{"formula": "Cs2Cd3N2S", "sg": "P6/mmm, #191", "xc": "PET-OMat-S (machine-learned potential)", "remark": "without LO-TO splitting", "highest-frequency Γ mode without LO–TO splitting [cm⁻¹]": 722}
{"formula": "LiAuTe", "sg": "Fddd, #70", "xc": "MACE-MPA-0 (machine-learned potential)", "formation enthalpy [eV/atom]": -0.54}
{"formula": "Ni2Cu5", "sg": "R-3m, #166", "xc": "MEAM (force field)", "Voigt–Reuss–Hill shear modulus [GPa]": 61.71, "Young's modulus E in the Hill approximation [GPa]": 163.4, "C11 [GPa]": 262.1, "C12 [GPa]": 112.3, "C13 [GPa]": 89.99, "C33 [GPa]": 281.3}
{"formula": "ordered W0.5Mo0.5S0.5Se1.5", "sg": "P3m1, #156", "case": "shear strain of +1.5% between the [1-100] and [11-20] directions", "xc": "GGA-PBE", "directionally averaged hole effective mass (harmonic mean) [mₑ]": 0.917}